DFT results

| Formula | Functional | Remark | Result |
|---|---|---|---|
| individual Ta adatom at the Cu(111) B-step with triangular microfacets | RPBE | the same calculation in r2SCAN+rVV10 missed its lab check on barriers; the adatom is metastable, as it's lower once it enters or rearranges the surface; functionals disagree on its spin | hopping activation energy on the upper side of the step, on the terrace 0.074 eV; diffusion barrier for hopping along the lower step edge 0.303 eV; step-edge crossing barrier for a downward hop, referenced to the adatom at the upper edge 0.939 eV; ΔEES for the hopping mechanism, ETS(descent) − ETS(terrace) 0.865 eV; activation energy for step descent via the exchange mechanism, starting at the upper edge 0.034 eV; ES barrier for descent by exchange, E_saddle(step) − E_saddle(terrace) -0.040 eV |
| isolated Rh adatom at an Ni-alloyed B-type step edge on Rh(111) (Ni in alternate edge sites) | r2SCAN+rVV10 | this method missed its lab check on barriers; functionals disagree on its spin; the slab's magnetism may be an artefact; the added element's arrangement is assumed | hopping activation energy on the upper side of the step, on the terrace 0.205 eV; diffusion barrier for hopping along the lower step edge 0.562 eV; step-edge crossing barrier for a downward hop, referenced to the adatom at the upper edge 0.708 eV; ΔEES for the hopping mechanism, ETS(descent) − ETS(terrace) 0.475 eV; activation energy for step descent via the exchange mechanism, starting at the upper edge 0.097 eV; ES barrier for descent by exchange, E_saddle(step) − E_saddle(terrace) -0.136 eV |
| isolated Mo adatom at the A step of stepped Ru(0001) (square microfacet) | DFT (PBEsol) | the same calculation in r2SCAN+rVV10 missed its lab check on barriers | hopping activation energy on the upper side of the step, on the terrace 0.587 eV; step-edge crossing barrier for a downward hop, referenced to the adatom at the upper edge 1.107 eV; ΔEES for the hopping mechanism, ETS(descent) − ETS(terrace) 0.801 eV; activation energy for step descent via the exchange mechanism, starting at the upper edge 0.405 eV; ES barrier for descent by exchange, E_saddle(step) − E_saddle(terrace) 0.099 eV |